[r2SCAN shifted to the HSE06 gap] YAlGeO5 (Pbam): refractive index in the long-wavelength limit = 1.85, electronic dielectric constant = 3.43, refractive index at a wavelength of 589 nm = 1.87, optical birefringence (λ → ∞) = 0.044, birefringence at 589 nm = 0.047, Abbe coefficient = 57
[DFT (r2SCAN)] MnCo2 (No. 139): Vzz(Mn) = 0.20 ×10²¹ V/m², asymmetry parameter of the electric field gradient at Mn = 0.00, absolute value of eQV_zz/h at the manganese nucleus = 1.58 MHz, highest ν_NQR(Mn) = 0.473 MHz, Vzz(Co) = -1.21 ×10²¹ V/m², asymmetry parameter of the electric field gradient at Co = 0.00
[r2SCAN+U shifted to the HSE06 gap] CsUCl5 (No. 15): refractive index in the long-wavelength limit = 1.70, electronic dielectric constant = 2.88, refractive index at a wavelength of 589 nm = 1.73, optical birefringence (λ → ∞) = 0.058, birefringence at 589 nm = 0.063, Abbe coefficient = 33
[DFT (r2SCAN)] Y2RhP (Amm2): optical absorption per unit volume of a small spherical particle in water between 400 and 700 nm = 14 μm²/μm³, optical absorption per unit volume of a small spherical particle in water between 700 and 1350 nm = 5.4 μm²/μm³
[r2SCAN+rVV10] K3AlSe3 (No. 14): stiffness matrix element C11 = 37.0 GPa, stiffness matrix element C12 = 11.2 GPa, stiffness matrix element C13 = 18.8 GPa, stiffness matrix element C22 = 29.6 GPa, stiffness matrix element C23 = 12.1 GPa, stiffness matrix element C33 = 41.0 GPa
[DFT (r2SCAN)] Zr6BiSb (No. 200), 121Sb Mössbauer spectrum: isomeric shift of Sb referred to InSb = 2.55 mm/s, signed quadrupole coupling constant (QCC) of Sb = 0.00 mm/s
[r2SCAN+U] Co7(TeO3)4Br6 (C2/c): stiffness matrix element C44 = 19.7 GPa, stiffness matrix element C55 = 16.6 GPa, stiffness matrix element C66 = 15.4 GPa, stiffness matrix element C15 = -4.4 GPa, stiffness matrix element C25 = -3.2 GPa, stiffness matrix element C35 = -10.5 GPa
[DFT (r2SCAN)] Mg3ZnAl12 (No. 123): real part of the dielectric function at 633 nm = -50, imaginary part of the relative permittivity at 633 nm = 41
[DFT (r2SCAN)] MgAl2Si2 (No. 164): imaginary part of the dielectric constant due to interband transitions at 0.5 eV = 1.1, imaginary part of the dielectric constant due to interband transitions at 0.75 eV = 0.41, imaginary part of the dielectric constant due to interband transitions at 1 eV = 0.34, imaginary part of the dielectric constant due to interband transitions at 1.25 eV = 0.60, imaginary part of the dielectric constant due to interband transitions at 1.5 eV = 1.8, imaginary part of the dielectric constant due to interband transitions at 2 eV = 8.2
[r2SCAN+rVV10] PtAsBr (No. 131): Fermi-level density of states = 0.17 per eV per atom
[r2SCAN+U+rVV10] TiBrCl2 (Amm2): electron effective mass along the a axis = 4.0 m₀, me*[010] = 14 m₀, electron m* (∥ c) = 19 m₀
[DFT (r2SCAN)] Fe2Ni7 (No. 162): ΔEf = -0.04 eV/atom